Simulation summary

According to r2SCAN meta-GGA, interstitial Cl in amorphous InGaZnO4 (cooling rate of 270 × 10¹² K/s) (at a site where it rests at charge -1 as a chloride ion, with Cl bonded to Zn at 2.38 Å, Zn at 2.41 Å, In at 2.67 Å, Fermi level at the conduction band minimum, against ½Cl2) (remark: a learned potential made the glass; not checked against measurements; one site in one model; includes a lasting rearrangement of the glass) has a formation energy (charge -1) of -0.98 eV.

At the r2SCAN meta-GGA level, an O atom (bonded to 2 In, 1 Ga and 1 Zn; 2.65 Å from the defect) at an O vacancy (charge +2; the missing O was bonded to 3 In; nearest metals In at 2.1 Å, In at 2.4 Å, In at 2.5 Å, Ga at 3.1 Å and Zn at 3.5 Å) in non-crystalline In–Ga–Zn oxide with [In]:[Ga]:[Zn] = 5:1:3 (remark: such values missed their lab check; a learned potential made the glass) shows a quadrupole coupling C_Q of ¹⁷O of 3.03 MHz and a field-gradient asymmetry η of 0.49.

At the r²SCAN+rVV10 level, the reaction Hf(MeCp)2Me2 → C14H19Hf* + H* (by C-H scission; Hf(MeCp)2Me2 = dimethylbis(methylcyclopentadienyl)hafnium) at a full inhibitor layer of aniline (bound by aniline → C6H6N* + ½ H2; 2.0 per nm²), less one molecule per cell, on bare tungsten(110) (1.48 nm² cell) (remark: not checked against measurements; an unconfirmed saddle) shows a transition-state energy (relative to the separated reactants) of -1.10 eV, an activation barrier (from the adsorbed state) of 0.28 eV and a shift of the transition-state energy by the inhibitor (inhibited less uninhibited surface, each at its best site) of 1.50 eV.

According to r²SCAN ΔSCF on r²SCAN+rVV10 geometries, an N atom (bonded to 2 C and Zr; N-C 1.45 Å, N-Zr 2.11 Å) of intact adsorbed ZrCp(NMe2)3 on Ir(111), with a quarter layer of O in fcc hollows (2×2) (coverage 0.98 per nm²) (remark: its lab check passed, but had no case like this; the hole is probably overscreened in this small cell; a charge-transfer final state, so the main line may lie higher) has a core-level N 1s binding energy (from the Fermi level, calibrated to one measured line) of 397.23 eV.

At the CCSD(T)//ωB97X-D3(BJ) level, the gas-phase DEA channel CrO2(NH2)2 + e⁻ → CrO2(NH2)⁻ + NH2 (remark: not checked against measurements; some of this molecule's thresholds have a large triples correction; a structure keeps a stray imaginary mode) shows a thermochemical threshold energy at 0 K of 0.98 eV.

According to HSE06 hybrid DFT, Mn on Si's site in alpha-Si3N4 [P31c] (on the 6c site with 4 N neighbours at a mean 1.74 Å) has a distance from the Mn atom to its nearest neighbour, N (charge -2) of 1.95 Å and a displacement of the Mn atom from the lattice site (charge -2) of 0.11 Å.

At the r²SCAN+rVV10 level, a rutile TiO2 supercell (8 formula units) with 1 Dy and 1 Ta substituting for Ti atoms (lowest arrangement found, stress-free, space group Cm, the ideal rutile cell's axes a ≤ b) (remark: this method missed its lab check; the cell is polar, so this may be a frozen ferroelectric's response; undoped rutile TiO2 comes out much too soft) shows a soft-mode frequency along a of 15 cm-1, a soft-mode frequency along b of 15 cm-1, a soft-mode frequency along c of 87 cm-1, a soft-mode share of the ionic permittivity along a of 0.42, a soft-mode share of the ionic permittivity along b of 0.42 and a soft-mode share of the ionic permittivity along c of 0.42.

According to rev-vdW-DF2, the reaction Ni(CO)4(g) + SiH3CH3(g) → NiSi(s) + 4 CO(g) + H2(g) + CH4(g) (remark: this method missed its lab check, putting depositions too far uphill) has an electronic reaction energy of 1.39 eV, a reaction free energy with each gas at 1 bar (200 °C) of -1.18 eV, a reaction free energy with each gas at 1 bar (300 °C) of -1.68 eV and a reaction free energy with each gas at 1 bar (400 °C) of -2.17 eV.

At the r²SCAN+rVV10 level, (001)-oriented polar orthorhombic ZrO2 (space group Pca2_1) between short-circuited boron-terminated ZrB2(0001) electrodes (8 cation planes thick, AlB2-type ZrB2 strained to fit the film, abrupt single-domain model, polarization counted from cubic fluorite, at the interface that the polarization points toward) (remark: not checked against measurements; the film reconstructed here) shows a distance from the film's outermost cations to the electrode's first plane of 2.27 Å, a buckling of the electrode's first plane of 0.49 Å, a Bader charge of the nearer half of the electrode of -0.62 e/nm², a mean Bader charge of the film's outermost O of -1.39 e and a greatest height of the film's O beyond its outermost cations of 1.12 Å.

At the r2SCAN meta-GGA level, a Zn atom (neighbours O at 1.93, 1.97 and 2.03 Å; nearest metal Zn at 2.78 Å; 1.8 Å from the defect) at an O vacancy (charge +1; the missing O was bonded to 4 Zn; nearest metals Zn at 1.8 Å, Zn at 2.2 Å, Zn at 2.2 Å, Zn at 2.5 Å and Zn at 3.3 Å) in a-GaZnO (Ga:Zn = 1:2) (remark: not checked against measurements; a learned potential made the glass; it may ionize in a larger cell; the isotropic part lacks core polarization; this form is never the stable one in HSE06) shows an isotropic ⁶⁷Zn hyperfine coupling of 197 MHz, a principal ⁶⁷Zn hyperfine value (smallest in size) of 190 MHz, a principal ⁶⁷Zn hyperfine value (middle in size) of 194 MHz and a principal ⁶⁷Zn hyperfine value (largest in size) of 206 MHz.

At the r2SCAN meta-GGA level, a Cu_Si center in 4H-SiC (on the hexagonal site of Si, net spin 1 μB at charge -2 and 0 μB at charge -3) (remark: such values missed their lab check) shows a relaxation energy (charge -2, from the geometry of charge -3) of 0.23 eV, a Huang Rhys factor (charge -2, from the geometry of charge -3) of 2.9, an effective phonon energy (charge -2, along the -2/-3 configuration coordinate) of 64 meV, a relaxation energy (charge -3, from the geometry of charge -2) of 0.23 eV, a Huang Rhys factor (charge -3, from the geometry of charge -2) of 2.9 and an effective phonon energy (charge -3, along the -2/-3 configuration coordinate) of 66 meV.

At the HSE06 on r²SCAN geometries level, an O atom (bonded to 2 Ga and 2 Zn; 2.86 Å from the defect) at an O vacancy holding one H (charge +1; as H on metal; the missing O was bonded to 1 In, 1 Ga and 1 Zn; nearest metals Ga at 2.0 Å, Zn at 2.3 Å, In at 2.7 Å, Zn at 3.3 Å and Zn at 3.5 Å) in non-crystalline In–Ga–Zn oxide with [In]:[Ga]:[Zn] = 1:3:6 (remark: such values missed their lab check; a learned potential made the glass; includes a lasting rearrangement of the glass) shows a quadrupole coupling C_Q of ¹⁷O of -2.06 MHz.

At the harmonic transition-state theory on optB88-vdW//rev-vdW-DF2 level, the reaction Ru(Me-amd)(CO)2* → Ru(Me-amd)(CO)* + CO* on Ru/Si-terminated CsCl-type RuSi(110) (Me-amd: N,N'-dimethylacetamidinate) (remark: the same calculation in rev-vdW-DF2 missed its lab check on barriers) shows a log10 of the forward rate constant in s⁻¹ (200 °C) of 6.9, a log10 of the forward rate constant in s⁻¹ (300 °C) of 8.2, a log10 of the forward rate constant in s⁻¹ (400 °C) of 9.2 and a log10 of the backward rate constant in s⁻¹ (300 °C, per site at unit coverages) of 6.4.

According to DFT-LDA, ZrO2:Sn (Pca2₁, Sn on 6.25% of cation sites) (stress-free, one quasi-random Zr30Sn2O64 cell, single domain, axis 1 the long one and 3 along the polarization as counted from fluorite) (remark: not checked against measurements) has an elastic constant C44 of 86 GPa, an elastic constant C55 of 88 GPa and an elastic constant C66 of 128 GPa.

At the HSE06 hybrid DFT level, InPd3 [Pm-3m, no. 221] (remark: not checked against measurements) shows a product ρλ of resistivity and mean free path (constant mean free path) of 11.3 ×10⁻¹⁶ Ω m².

According to r²SCAN+rVV10//rev-vdW-DF2, the formation of MoF6* and NH* from Mo(NH)F6* on the Mo/N-terminated (001) facet of β-phase Mo2N (remark: the same calculation in rev-vdW-DF2 missed its lab check; may include the slab's own magnetism) has an activation barrier from the adsorbed reactant of 0.55 eV.